| Crystal | Case | Theory | Remark | Distance from the Er atom to its nearest neighbour, O (charge +2) [Å] | Displacement of the Er atom from the lattice site (charge +2) [Å] | Distance from the Er atom to its nearest neighbour, O (charge +1) [Å] | Displacement of the Er atom from the lattice site (charge +1) [Å] | Distance from the Er atom to its nearest neighbour, O (charge -2) [Å] | Displacement of the Er atom from the lattice site (charge -2) [Å] |
|---|---|---|---|---|---|---|---|---|---|
| cubic dysprosia | Er atom occupying a Dy lattice site (ErDy), substitutional site 8a, coordination number 6 with O ligands, mean bond length at the site 2.28 Å | DD-RSH-CAM | this charge state isn't settled | 2.13 | 0.34 | 2.17 | 0.13 | 2.26 | 0.21 |